Calculated properties

crystal, space group, system, method, remark, result
amorphous InGaZnO4 of low density (5.53 g/cm³), -, "O atom (bonded to 2 In and 1 Ga; 3.94 Å from the defect) at an O vacancy (charge 0; the missing O was bonded to 2 In and 2 Ga; nearest metals Ga at 1.8 Å, In at 1.9 Å, Ga at 2.4 Å, In at 2.6 Å and Ga at 3.4 Å)", HSE06 on r2SCAN geometries, such values missed their lab check; a learned potential made the glass, ¹⁷O C_Q 5.41 MHz
the reaction Ru(cyclo[CCHCHCHCH])(Cp)* → Ru(Cp)* + cyclo[CCHCHCHCH]* on Al/Ru-terminated RuAl(110), -, -, optB88-vdW//rev-vdW-DF2, "this method puts whole depositions too far uphill; an adsorbate's ring lies on the surface, and has nearly left its metal", reaction energy for separately adsorbed reactants and products 0.09 eV
(101) surface of α-cristobalite SiO2 with 4.9 Q³ silanols/nm², -, "band of the rock of CH3 bonded to C (mixed with the twist of CH2 bonded to C and Mo; the higher in wavenumber of 2 such; one mode per cell) at the reacting site after the step O-MoCl4* + BEt3 → O-MoEtCl3* + BEt2Cl (earlier: MoCl5 binds at O-H and loses Cl as HCl), cell area 1.6 nm²", PBEsol, such values missed their lab check in r2SCAN+rVV10; the product may have lower forms, vibrational frequency in the harmonic approximation 1165 cm-1
ScAl, Pm-3m, "Ca migration by the vacancy mechanism, on Sc's site, paired with a vacancy of Sc", r2SCAN, "not checked against measurements; the whole cell distorts, so it may depend on the cell's size; an upper bound; activation energies built on it missed their lab check", "migration barrier in all three dimensions 1.78 eV; peak energy of the highest impurity–vacancy exchange step, measured from the most strongly bound impurity–vacancy pair 1.30 eV"
reaction Mo((CH3)3CN)2(N(CH3)2)2* → Mo((CH3)3CN)2(CH3NCH2)(N(CH3)2)* + H* on Mo(321) precovered with 1.8 (CH3)3CN per nm², -, surface cell area 1.67 nm², rev-vdW-DF2, this method missed its lab check on clean surfaces' barriers, apparent activation energy relative to the gas-phase reactant -3.03 eV
clean TiN(100), -, "surface Ti atom (bonded to H and 5 N; level with the adsorbate-free surface's top heavy atom) beside the adsorbed product of the step NH3 → NH2* + H* (NH3 dissociates at a bond to H), coverage 0.86 × 10¹⁴ cm⁻²", PBEsol ΔSCF on r2SCAN+rVV10 geometries, "its lab check passed, but had no case like this; the program warned about the relaxation's electronic state; the product may have lower forms", Ti 2p3/2 core-level shift with respect to the substrate line 0.10 eV
hydroxyl-bearing (111) face of In2O3 (bixbyite structure) with 3.4 OH per nm² in bridging sites, -, "band of the antisymmetric Hf-Cl stretch of Cl bonded to Hf (mixed with the antisymmetric In-O stretch of OH bonded to three In; the lower in wavenumber of 2 such; one mode per cell) at the reacting site after the step O-H* + HfCl4 → O-HfCl3* + HCl, cell area 1.8 nm²", rev-vdW-DF2, the product may have lower forms, mean length of the bonds involved in the stretch 2.435 Å
gas-phase formation of GeH3SiHCl2 and H2 from GeH4 and SiH2Cl2 by silylation, -, -, transition-state theory with Eckart tunneling on PBE0-D3(BJ)//ωB97X-D3(BJ), not checked against measurements, log10 k_HPL at 100 °C (k in cm³/molecule/s) -45.9; log10 k_HPL at 200 °C (k in cm³/molecule/s) -39.0; log10 k_HPL at 300 °C (k in cm³/molecule/s) -34.4; log10 k_HPL at 400 °C (k in cm³/molecule/s) -31.1
an extra O atom in amorphous TiB2, -, "in one cell, at the most stable site, with nearby atoms Ti 1.96, Ti 1.98, Ti 1.99, Ti 2.11, Ti 2.11 Å away", r2SCAN, "a most stable site has a host atom moved to another place, and a lower one may have been missed; a learned potential made the glass", lowest of the three local vibrational mode (LVM) frequencies of O in the frozen host 484 cm-1; median of the three oxygen vibration frequencies in the frozen-host approximation 542 cm-1; highest of the three local vibrational mode (LVM) frequencies of O in the frozen host 596 cm-1
tetragonal rutile O2Sn, -, "Sn vacancy complexed with a substitutional Ta impurity at the Sn site (V_Sn–Ta_Sn), charge -2, spin 1/2, about C1 symmetry, nucleus: Sn with 6 O at 1.97 to 2.10 Å, 5.07 Å from the atom with the most spin", HSE06, the isotropic part lacks core polarization, principal ¹¹⁹Sn hyperfine coupling constant of smallest magnitude 11.9 MHz; principal ¹¹⁹Sn hyperfine coupling constant of intermediate magnitude 14.7 MHz; A(¹¹⁹Sn) principal value (largest in magnitude) 14.8 MHz
Si(110):H with one H per top Si, -, "etch step OH(g) → OH (on the site's own Si and its neighbour Si), with the surface's Si-Si parted (the first reaction of OH• near the Si-Si back bond of (*Si)(*SiH)2Si(OH)), 1.25 nm² surface cell", HSE06-D3(BJ)//r2SCAN+rVV10 with a ωB97M-V cluster correction, not checked against measurements, energy of the product relative to the separated reactants -2.00 eV
a-InGaZnO (In:Ga:Zn = 2:1:3), -, "In atom (neighbours O at 2.06, 2.09, 2.16, 2.16 and 2.19 Å; nearest metal Zn at 2.99 Å; 4.42 Å from the defect) at an O vacancy with one H 3.0 Å away (charge 0; as H on metal; the missing O was bonded to 2 In and 2 Zn; the metals nearest to the vacant site are In at 1.8 Å, Zn at 2.1 Å, Zn at 2.1 Å, Zn at 2.5 Å and Zn at 3.4 Å)", LAK on r2SCAN geometries, a learned potential made the glass; the structure isn't a minimum in HSE06; this form is never the stable one in HSE06, site-projected s spin magnetisation (PAW sphere) 0.003 electrons; np↑ − np↓ within the atomic PAW sphere 0.002 electrons; d-projected spin population within the atomic PAW sphere 0.001 electrons
reaction Rh(cod)(Cp)* → Rh(cod)* + (Cp)* on Rh(111) precovered with 7.6 O per nm², -, "1.57 nm² cell, cod: 1,5-cyclooctadiene", optB88-vdW//rev-vdW-DF2, "the same calculation in rev-vdW-DF2 missed its lab check on clean surfaces' barriers; the layer rearranges into a higher form than its reference, and a lower one may exist; the layer has a lower arrangement that the search missed; the search may have missed a lower arrangement of the layer; the path may rise further; only an estimate, as no saddle converged", activation barrier relative to the adsorbed reactant 0.83 eV
antipolar orthorhombic (Pbca) HfO2 with Sr on 6.25% of the cation sites and compensating vacancies on 3.12% of the O sites, -, "clamped to the polar phase's (001) plane at +2% biaxial strain, in its own lowest orientation, one quasi-random Hf30Sr2O62 cell", r2SCAN, not checked against measurements, pseudocubic short-axis length 4.980 Å; bpc (apc ≤ bpc ≤ cpc) 5.136 Å; longest cell edge in the pseudocubic setting 5.379 Å
zinc-blende GaP, F-43m, "Zr on Ga's site, charge -1, spin 1, about Td symmetry, nucleus: Zr with 4 P at 2.51 to 2.52 Å, part of the defect and with the most spin", DD-PBE0 on HSE06 geometries, a mean over unlike nuclei or directions, net spin within the atom's Voronoi cell 1.051 electrons
pristine Ir(111), -, "C atom (in C5H5Mg; bonded to H, 2 C and Mg; one of 5 alike) of reacted MgCp2 (split into C5H5Mg (on Ir) and C5H5 (on Ir)), coverage 0.98 × 10¹⁴ cm⁻²", r2SCAN on r2SCAN+rVV10 geometries, other products may be lower, net Bader charge of the carbon atom in the ground state -0.23 e